Task: estimate the MACE-MPA-0 (machine-learned potential) result for trigonal Al3Sc9N2 (P-3m1) (+1.5% biaxial strain in the (0001) plane).
Answer: volume 19 Å³ per atom

Task: estimate the DFT (r2SCAN) result for TaCoTe5 (Cmcm) (remark: doubtful: it includes the strain energy of another functional's geometry).
Answer: formation energy -0.2 eV per atom

Q: What does optB88-vdW give for monoclinic CoMg5S6 (C2/m) (remark: doubtful: it includes the strain energy of another functional's geometry)?
A: The formation energy is -1.4 eV per atom.

Q: What does BEEF-vdW give for Rh2Ni3 (Immm) (+1.5% biaxial strain in the (001) plane) (remark: doubtful)?
A: The net magnetic moment is 0.7 μB per atom.